compound; symmetry; case; functional; remark; result
V7Cu; I4/mmm; -; MACE-MPA-0 (machine-learned potential); -; frequency of the lowest Γ-point optical mode (negative values denote imaginary frequencies) 120.7 cm-1
CsAlS2; C2/c; -2.25% uniaxial strain along [010]; hybrid DFT (HSE06); -; calculated energy gap 4.56 eV
CaKSbBr2Cl4; C2; -; hybrid DFT (HSE06); -; V/N 34.5 Å3/atom
AlTaSi; P21/m; (010) in-plane biaxial strain of +0.75%; DFT-PBEsol; -; "mean density of states in a window of roughly ±0.4 eV centred on E_F 0.377 states/eV per atom; elastic strain energy 0.935 meV atom⁻¹; average of the two in-plane principal stresses (tension taken as positive) 1.507 GPa"
Lu2Si2Se7; C2/m; -; DFT (r2SCAN); -; "G_VRH 24.45 GPa; Young's modulus (Voigt–Reuss–Hill average) 63.57 GPa; ν (Hill average) 0.300; longitudinal acoustic velocity (polycrystalline average) 4.038 km s⁻¹; isotropic aggregate V_S 2.158 km s⁻¹"
V5RuGe2; P-4m2; -1.6% uniaxial strain along [100]; DFT-PBEsol; -; V/N 12.8 Å3/atom
RbIBr6; R-3m; on the lattice of RbICl6; DFT-PBEsol; doubtful: this method may have relaxed the cell to another structure than the given one; "power reflection coefficient at 589 nm 87.34 %; n(589 nm) 0.441; k at 589 nm 3.445; n(193 nm) 1.885; k at 193 nm 0.195"
NbIrSi; P-62m; on the lattice of MoIrSi; DFT-PBEsol; -; "nearest-neighbor distance averaged over all atoms 2.435 angstrom; average Nb-site bond length (15 nearest neighbors) 2.899 angstrom"
AuYTe2; P-3m1; cell parameters taken from YAgTe2; DFT (r2SCAN); -; "nearest-neighbor distance averaged over all atoms 3.048 angstrom; average Au-site bond length (6 nearest neighbors) 3.027 angstrom"
AlBiO3; R3m; -; SevenNet-0+D3(BJ) (machine-learned potential); -; ΔE_f -2.22 eV/atom
TiMo2TaS8; P-6m2; -0.8% uniaxial strain along [1-100]; HSE06+D3(BJ); -; mean density of states in a window of roughly ±0.4 eV centred on E_F 0.192 states/eV per atom
Cd2GeTe4; I-42m; -; hybrid DFT (HSE06); -; V/N 35.7 Å3/atom